| Crystal | Space group | Method | Result |
|---|---|---|---|
| SrZnGa3 | I-4m2 | r2SCAN | states at the Fermi level 0.24 per eV per atom |
| KZnSeF | P63mc | r2SCAN shifted to the HSE06 gap | onset of direct absorption at 1 per μm 3.17 eV; computed onset above band gap 0.01 eV; onset of direct absorption at 10 per μm 3.56 eV; direct absorption at 589 nm 0.00 per μm; efficiency of an ideal solar cell 0.5 μm thick by direct absorption 3.0 % |
| WCo2Pt | I-4m2 | r2SCAN | volume 13.0 Å³/atom |
| Zr3NbTe8 | R-3m | r2SCAN+rVV10 | resistivity times mean free path along worst axis 232 ×10⁻¹⁶ Ω m² |